crystal	space group	case	method	remark	result
aqueous cleavage of the Si-Si bond of Si(NH2)3-SiH3 (a cluster model of silicon-rich nitride) by water	-	pure water, 3 explicit water molecules added, via the associative pathway	DLPNO-CCSD(T)/CBS//B3LYP-D4 plus ωB97M-V/SMD solvation	this method missed its lab check	product-complex free energy at 25 °C, referenced to the free reactants -118.9 kJ mol⁻¹
a Si vacancy with added 2 H near the interface of HfO2 on Si(001)	-	3.1 Å into the Si from interface 1, the upper (001) face of Si against HfO2	HISS	one site in one model; the same calculation in HSE06 missed its lab check	trap energy ET − EV for the 0/-1 transition, referenced to the Si valence band 1.30 eV
S_O defect near the amorphous HfO2/1L WS2 interface	-	within a-HfO2, 1.3 Å beyond interface 1, first shell of 3 Hf	HSE06+D3(BJ)	one site in one model; a metastable level; this method missed its lab check; includes rebonding	vertical level for charge +1 → 0 above the VBM of monolayer WS2 1.31 eV; E_relax after vertical transition (+1 → 0) 1.09 eV; configuration coordinate displacement ΔQ for the +1/0 transition 8.3 amu^½ Å
diffusion of the interstitial F along the coincidence interface of tetragonal MoSi2(110) with Ta-terminated WC-type TaN(0001)	-	4:9 surface unit cells, twist angle 0.1°, in-plane strain in TaN of 2.8% and 2.5%	RPBE	the same calculation in r2SCAN missed its lab check; an idealized interface	Em along [-111] 2.14 eV; migration energy in the plane, orthogonal to [-111] 2.14 eV; migration barrier along the easiest direction, referenced to bulk 1.85 eV; migration barrier in the easiest direction minus the bulk's, plus the segregation energy -1.80 eV
a bilayer of GaSe-type In2SSe (Se-In-In-S from the bottom) on GaSe-type In2SSe (S-In-In-Se from the bottom) in AbbA BaaB stacking	-	sites lettered from the bottom, anions in capitals	DFT-LDA	not checked against measurements	distance from the top atomic plane of the lower layer to the bottom atomic plane of the upper layer 2.975 angstrom; interlayer shear phonon frequency with the layers treated as rigid 12.8 cm⁻¹; wavenumber of the rigid-layer breathing mode 26.4 cm⁻¹
hydroxylated α-Al2O3(0001), with 15.3 bridging OH per nm²	-	O atom (in C4H10AlO2; bonded to C and Al; one of 2 alike) of the adsorbed product of the step O-AlMe(OiPr)* + H2O2 → O-Al(OMe)(OiPr)* + H2O (earlier: AlMe2(OiPr) monomer binds at O-H and loses Me as CH4), coverage 0.73 per nm²	r2SCAN ΔSCF on r2SCAN+rVV10 geometries	not checked against measurements; the product may have lower forms	O 1s XPS chemical shift vs. the O atom bonded to C and Al in gas-phase dimethylaluminium isopropoxide (DMAI) -1.77 eV; initial-state part of the O 1s shift (relative to O bonded to C and Al in gaseous AlMe2(OiPr)) -1.30 eV; final-state (screening) part of the O 1s shift (relative to O bonded to C and Al in gaseous AlMe2(OiPr)) -0.47 eV
solid Al(C14H23N2O2)(Me)2 (C14H23N2O2 has SMILES CC(C1=NC(C(C)C)CO1)=C1[N-]C(C(C)C)CO1)	-	crystal type: molecular, space group: P212121, formula units per primitive cell: 8	r2SCAN+rVV10//rev-vdW-DF2	the same calculation in rev-vdW-DF2 missed its lab check on differences between like compounds	static-lattice sublimation energy 122.1 kJ mol⁻¹; molar enthalpy of sublimation at T = 298 K, taken as the electronic sublimation energy minus 2RT 117.2 kJ mol⁻¹
ordered Hf0.5Zr0.5O2	Pc	nearest-neighbor F_{O}–Sc_{Hf} pair, polar orthorhombic phase, Hf and Zr in alternate (001) planes, charge -1, spin 1/2, on the O site with 2 Hf and 1 Zr at a mean 2.11 Å, about C1 symmetry, nucleus: Sc with 6 O at 2.11 to 2.34 Å and 1 F at 2.13 Å, part of the defect, 3.97 Å from the atom with the most spin	PBEsol on HSE06 geometries	transition-metal guests' couplings missed their lab check	isotropic ⁴⁵Sc hyperfine coupling constant A_iso 0.37 MHz; (A∥ − a_iso)/2 for the ⁴⁵Sc nucleus 0.29 MHz
silicon	Fd-3m	Ar interstitial at the perfect 60° dislocation, Burgers vector 1/2⟨110⟩, line along ⟨110⟩, glide plane (111), core structure: glide set, with a 5/7 ring and its core atoms paired along the line, one defect per 15.4 Å of line	HSE06 on r2SCAN geometries	not checked against measurements	stable q (core site, EF − EV = Eg/2) 0.00 e; equilibrium charge state q in the bulk for EF = E_VBM + Eg/2 0.00 e; (+2/+1) transition level above the bulk valence band maximum for the defect in bulk material 0.14 eV; (+1/0) transition level above the bulk valence band maximum for the defect in bulk material 0.29 eV
reaction Cu(hfac)(vtms)* → Cu(vtms)* + hfac* on Al/Cu-terminated θ-CuAl2(101)	-	hfac: hexafluoroacetylacetonate, vtms: vinyltrimethylsilane, SiC5H12	harmonic transition-state theory on RPBE//rev-vdW-DF2	-	log10 of the forward rate constant in s⁻¹ at 200 °C 13.0; log10 of the forward rate constant in s⁻¹ at 300 °C 13.1; log10 of the forward rate constant in s⁻¹ at 400 °C 13.1; log10 of the reactive uptake coefficient per gas-surface collision at T = 300 °C -3.8
the reactant complex of the gas-phase protolysis TaFI4 + HF → TaF2I3 + HI	-	singlet	PW6B95-D3(BJ)//ωB97X-D3(BJ)	not checked against measurements	enthalpy relative to the separated reactants at 298 K -22.6 kJ mol⁻¹
tetragonal (P42/nmc) phase of Hf0.5Zr0.5O2 with cation-site Ta on 12.5% of cation sites and anion-site N on 6.25% of anion sites	-	fully relaxed, single Hf14Zr14Ta4O60N4 SQS	r2SCAN+rVV10	the tetragonal cell is distorted, and is tetragonal only on average; the atoms moved further after the cell was relaxed, which leaves some stress	ρ 8.573 g/cc; effective phonon frequency of the polar modes 211 cm⁻¹
cleavage of the Si–Si bond in the Si cluster model Si(SiH3)(OH)2-SiH3 by aqueous HF2⁻	-	etchant 1 mol dm⁻³, 1 additional explicit solvent water, associative mechanism	ωB97M-V/C-PCM//B3LYP-D4	this method missed its lab check; the change with temperature is unreliable; with so few waters the barrier may be far off	decadic logarithm of the Eyring–Polanyi rate per bond in s⁻¹ at 80 °C with etchant at 1 mol dm⁻³ 4.4
Y/V-codoped Hf0.5Zr0.5O2 in the antipolar Pbca phase, 9.38 cation% Y and 9.38 cation% V	-	fully relaxed, single Hf13Zr13Y3V3O64 SQS	r2SCAN+rVV10	-	average Bader charge of Y 2.25 e; average Bader charge of Hf 2.72 e; average Bader charge of Zr 2.69 e; average Bader charge of V 2.34 e; average Bader charge of O -1.31 e
tungsten mononitride	Pm-3m	point defect Ca_{W}	PBEsol on r2SCAN geometries	not checked against measurements	dissolution energy of Ca with elemental bulk Ca and W as reference states 2.70 eV
a-InGaZnO4 (6.9 OH/nm²)	-	reaction O-H* + SnCl4 → O-SnCl3* + HCl (first ligand exchange), slab area 1.16 nm² per cell	HSE06-D3(BJ)//r2SCAN+rVV10	one patch of a glass that a learned potential made; other bonds change too	calculated E_gap (thin slab, incl. surface states, after reaction, any gas product removed) 2.86 eV; highest occupied orbital energy E_HOMO of the reacted slab (vacuum level at zero, any gaseous product desorbed) -7.73 eV; vacuum-aligned lowest empty level of the slab after reaction and purge of any gaseous product -4.87 eV